Simulation summary

Rb2NaCoH6 [P-3m1]; SevenNet-0 (machine-learned potential); polycrystalline shear modulus in the Voigt-Reuss-Hill approximation: 6.62 GPa; E_Hill: 16.52 GPa; elastic stiffness c11: 14.45 GPa; elastic stiffness c12: 5.87 GPa; elastic stiffness c13: 4.63 GPa; elastic stiffness c33: 51.38 GPa
CdHg2ZnTe4 [I-4]; MACE-MPA-0 (machine-learned potential); polycrystalline shear modulus in the Voigt-Reuss-Hill approximation: 14.70 GPa; E_Hill: 38.87 GPa; elastic stiffness c11: 47.88 GPa; elastic stiffness c12: 30.49 GPa; elastic stiffness c13: 30.80 GPa; elastic stiffness c33: 47.70 GPa
TaNiGa [Cmcm]; SevenNet-l3i5 (machine-learned potential); polycrystalline shear modulus in the Voigt-Reuss-Hill approximation: 30.48 GPa; E_Hill: 86.51 GPa; total energy with respect to the F-43m structure: -89.50 meV/atom; νH: 0.419; aggregate compressional wave velocity VP: 4.299 km s⁻¹; speed of sound (shear waves, polycrystal): 1.604 km s⁻¹
CO2 [I-42d]; Hartree-Fock; polycrystalline shear modulus in the Voigt-Reuss-Hill approximation: 168.8 GPa; E_Hill: 390.2 GPa; elastic stiffness c11: 408.1 GPa; elastic stiffness c12: -33.09 GPa; elastic stiffness c13: 149.1 GPa [experiment: CO2 (solid, Pa-3): Young's modulus 13.12 GPa (80 K)]